{"formula": "Cr–Fe pair (neutral atoms, isolated)", "case": "lowest state found, impact parameter b = 0, vs. E_cm", "xc": "scalar-relativistic PBE0", "remark": "not checked against measurements", "distance of closest approach (at 1000 eV) [Å]": 0.510, "distance of closest approach (at 3000 eV) [Å]": 0.3498}
{"formula": "an isolated pair of neutral Zn and Zr atoms", "case": "lowest electronic state found, head-on collision, by centre-of-mass energy", "xc": "scalar-relativistic CCSD(T)", "remark": "not checked against measurements", "distance of closest approach (at 1 eV) [Å]": 2.224, "distance of closest approach (at 30 eV) [Å]": 1.353, "distance of closest approach (at 100 eV) [Å]": 1.059, "distance of closest approach (at 300 eV) [Å]": 0.819, "distance of closest approach (at 1000 eV) [Å]": 0.608, "distance of closest approach (at 3000 eV) [Å]": 0.4273}
{"formula": "Ne–Ti pair (neutral atoms, isolated)", "case": "lowest state found, impact parameter b = 0, vs. E_cm", "xc": "scalar-relativistic ωB97M-V", "remark": "not checked against measurements", "distance of closest approach (at 1000 eV) [Å]": 0.3976, "distance of closest approach (at 3000 eV) [Å]": 0.2442}
{"formula": "I–Os pair (neutral atoms, isolated)", "case": "lowest state found, impact parameter b = 0, vs. E_cm", "xc": "scalar-relativistic PBE0", "remark": "not checked against measurements; lacks spin-orbit coupling, which matters here", "distance of closest approach (at 1 eV) [Å]": 1.981, "distance of closest approach (at 3 eV) [Å]": 1.904, "distance of closest approach (at 10 eV) [Å]": 1.746, "distance of closest approach (at 30 eV) [Å]": 1.539, "distance of closest approach (at 100 eV) [Å]": 1.270}